First-principles data

Within r2SCAN meta-GGA, a (110) slab of ordered LaIn0.5Ga0.5 (Fm-3m, cubic) (8.1 Å film) is found to have a density of states N(E) averaged over approximately E_F ± 0.2 eV of 1.155 states/eV per atom. Within DFT (PBEsol), a (010) slab of Au2Ag6Sb (Immm, orthorhombic) (13.0 Å film) is found to have a density of states N(E) averaged over approximately E_F ± 0.2 eV of 0.325 states/eV per atom. Within DFT (PBEsol), the (101) surface of YMn2Ga4 (I4/mmm) (8.0 Å film) is found to have a density of states N(E) averaged over approximately E_F ± 0.2 eV of 0.735 states/eV per atom, a near-E_F spin polarization of -34.49 % and a largest single-site spin moment (m_max) of 3.165 μB. Within DFT-LDA, a (010) slab of HfTaNiSi2 (C2/m, monoclinic) (3.8 Å film) is found to have a density of states N(E) averaged over approximately E_F ± 0.2 eV of 0.580 states/eV per atom. Within WC, the (001) surface of Pd5Au2Zn2 (C2/m) (11.3 Å film) is found to have a density of states N(E) averaged over approximately E_F ± 0.2 eV of 0.624 states/eV per atom. Within r2SCAN+SOC, a (010) slab of BaPt2InSn (P21/m, monoclinic) (4.7 Å film) is found to have a density of states N(E) averaged over approximately E_F ± 0.2 eV of 0.465 states/eV per atom. layered perovskite Sr2RuO4 (I4/mmm) was studied in HSE06 hybrid DFT, where its density of states N(E) averaged over approximately E_F ± 0.2 eV equals 0.392 states/eV per atom. The (010) surface of Y8Zn2In (C2/m) (7.7 Å film) was studied in HSE06 hybrid DFT, where its density of states N(E) averaged over approximately E_F ± 0.2 eV equals 0.981 states/eV per atom. The (010) surface of SrNi2Ga2 (Fddd) (7.8 Å film) was studied in HSE06 hybrid DFT, where its density of states N(E) averaged over approximately E_F ± 0.2 eV equals 0.436 states/eV per atom. Within DFT (PBEsol), a (100) slab of LaO3 (Cmcm, orthorhombic) (10.1 Å film) is found to have a density of states N(E) averaged over approximately E_F ± 0.2 eV of 0.207 states/eV per atom. Within optB88-vdW, the (010) surface of LiO3 (Imm2) (9.9 Å film) is found to have a density of states N(E) averaged over approximately E_F ± 0.2 eV of 0.199 states/eV per atom. A (100) slab of Ti4Al (Imma, orthorhombic) (8.8 Å film) was studied in DFT (PBEsol), where its density of states N(E) averaged over approximately E_F ± 0.2 eV equals 1.596 states/eV per atom. A (110) film of Pd8In (about 12 Å thick ({100} on the underlying cubic axes), with Pt for the outermost Pd) was studied in DFT (PBEsol) (remark: doubtful), where its density of states N(E) averaged over approximately E_F ± 0.2 eV equals 1.310 states/eV per atom. A (110) slab of Heusler ZrNi2Ga (4.3 Å film) was studied in r2SCAN meta-GGA, where its density of states N(E) averaged over approximately E_F ± 0.2 eV equals 0.934 states/eV per atom. UPS (P4/nmm, tetragonal) was studied in r2SCAN meta-GGA, where its density of states N(E) averaged over approximately E_F ± 0.2 eV equals 0.894 states/eV per atom, its near-E_F spin polarization equals 72.48 % and its largest single-site spin moment (m_max) equals 2.207 μB. Experimentally, it has an ordered moment of 1.6 μB (ZrSiS type, for U). A (001) film of WAl (about 12 Å thick ({100} on the underlying cubic axes), with Si for the outermost Al) was studied in r2SCAN meta-GGA, where its density of states N(E) averaged over approximately E_F ± 0.2 eV equals 0.384 states/eV per atom. Within DFT (PBEsol), ScPtNiGa (P63mc, hexagonal) is found to have a density of states N(E) averaged over approximately E_F ± 0.2 eV of 0.653 states/eV per atom, a Hill-averaged shear modulus G_H of 47.17 GPa, an isotropic Young's modulus in the Voigt–Reuss–Hill (VRH) scheme of 128.0 GPa, a stiffness matrix element C11 of 215.1 GPa, a stiffness matrix element C12 of 136.7 GPa and a stiffness matrix element C13 of 104.6 GPa. Within r2SCAN meta-GGA, a (001) slab of WRh4Pt4 (I4/mmm, tetragonal) (7.8 Å film) is found to have a density of states N(E) averaged over approximately E_F ± 0.2 eV of 1.026 states/eV per atom. Within vdW-DF2, a sheet of Nb3WSe8 (Cm, monoclinic) (2 layers) is found to have a density of states N(E) averaged over approximately E_F ± 0.2 eV of 0.577 states/eV per atom. Within HSE12s, a (100) slab of HfPtPd2 (I4/mmm, tetragonal) (9.9 Å film) is found to have a density of states N(E) averaged over approximately E_F ± 0.2 eV of 0.261 states/eV per atom. A (110) slab of WMo2Ge4Si2 (Fmm2, orthorhombic) (8.0 Å film) was studied in N12, where its density of states N(E) averaged over approximately E_F ± 0.2 eV equals 0.508 states/eV per atom. Within r2SCAN+rVV10, the (110) surface of Zr2MoRh (Fm-3m) (9.2 Å film) is found to have a density of states N(E) averaged over approximately E_F ± 0.2 eV of 0.973 states/eV per atom. Within r2SCAN meta-GGA, a (110) slab of FePtCu2 (P4mm, tetragonal) (5.7 Å film) is found to have a density of states N(E) averaged over approximately E_F ± 0.2 eV of 0.598 states/eV per atom, a near-E_F spin polarization of -42.26 % and a largest single-site spin moment (m_max) of 3.263 μB. A (010) slab of Ta3V2Mo3 (Immm, orthorhombic) (9.0 Å film) was studied in DFT (PBEsol), where its density of states N(E) averaged over approximately E_F ± 0.2 eV equals 0.940 states/eV per atom. Within r2SCAN+SOC, a (110) slab of Zr2VN2 (C2/m, monoclinic) (8.2 Å film) is found to have a density of states N(E) averaged over approximately E_F ± 0.2 eV of 0.595 states/eV per atom. A (10-10) slab of MgLaPd (P-62m, hexagonal) (19.8 Å film) was studied in r2SCAN+SOC, where its density of states N(E) averaged over approximately E_F ± 0.2 eV equals 0.797 states/eV per atom. Within DFT (PBEsol), a (110) slab of La5Ag3 (P4/mmm, tetragonal) (13.3 Å film) is found to have a density of states N(E) averaged over approximately E_F ± 0.2 eV of 1.229 states/eV per atom. A sheet of RuI3 (R-3) (5 layers) was studied in optB88-vdW, where its density of states N(E) averaged over approximately E_F ± 0.2 eV equals 1.372 states/eV per atom. A (100) film of Lu2Ni2In (about 7 Å thick, with Sc for the outermost Lu) was studied in BEEF-vdW, where its density of states N(E) averaged over approximately E_F ± 0.2 eV equals 0.803 states/eV per atom. A (10-10) slab of Ti3AsSe3 (P63/m, hexagonal) (8.5 Å film) was studied in r2SCAN+SOC, where its density of states N(E) averaged over approximately E_F ± 0.2 eV equals 0.466 states/eV per atom. A (100) slab of Pd5Ag7 (C2/m, monoclinic) (12.9 Å film) was studied in optPBE-vdW, where its density of states N(E) averaged over approximately E_F ± 0.2 eV equals 0.424 states/eV per atom. A (10-10) slab of Sc3NiGa3Ge2 (P-62m, hexagonal) (22.9 Å film) was studied in HSE06 hybrid DFT, where its density of states N(E) averaged over approximately E_F ± 0.2 eV equals 0.324 states/eV per atom.